formula  symmetry  functional  formation energy [eV/atom]
Zr4Nb2Ga3C3  C2/c, no. 15  r2SCAN meta-GGA  -0.8
Ti3Nb2In  P4/mmm  r2SCAN meta-GGA  -0.1
ZrGeTe3Se  Cmc21, no. 36  r2SCAN+rVV10  -0.7
Rb3Pm(BO3)2  P-3m1, no. 164  r2SCAN meta-GGA  -2.6
HgPuO4  P21/c, no. 14  r2SCAN+U  -1.8
Fe4BiSb12  Im-3, no. 204  r2SCAN meta-GGA  0.1
Ba3AlO4F  Pnma, no. 62  r2SCAN meta-GGA  -3.3
CdFe3(CO3)4  P1, no. 1  r2SCAN+U  -1.6
Sc8Ag2Sn  C2/m, no. 12  r2SCAN meta-GGA  -0.2
C14H11KO4  C2/c, no. 15  r2SCAN+rVV10  -0.4
Y4Sn2N  I4/mmm, no. 139  r2SCAN meta-GGA  -1.1
Cs3Ta2OCl10  I4/mmm, no. 139  r2SCAN+rVV10  -2.1
MoPO4  Cmcm, no. 63  r2SCAN+U  -2.3
ThCo9Si2  I41/amd, no. 141  r2SCAN meta-GGA  -0.2
Pd2NbIn  P4/mmm, no. 123  r2SCAN meta-GGA  -0.4
BaPt4Al6  P-6m2, no. 187  r2SCAN meta-GGA  -1.0
YNi6Ge4  P-6m2  r2SCAN meta-GGA  -0.5
Sc2SnP  R-3m, no. 166  r2SCAN meta-GGA  -1.2
Cs2ZnTiSe4  Fddd, no. 70  r2SCAN+rVV10  -1.4
CaPtAl2  R3m, no. 160  r2SCAN meta-GGA  -0.9
Sr2ZnSbAs  P21/m  r2SCAN+rVV10  -1.0
BaTiGe3O9  P-6c2  r2SCAN meta-GGA  -2.4
Li3Mn2NpSe6  C2/m, no. 12  r2SCAN meta-GGA  -1.3
NiRh3  Pmmm, no. 47  r2SCAN meta-GGA  0.0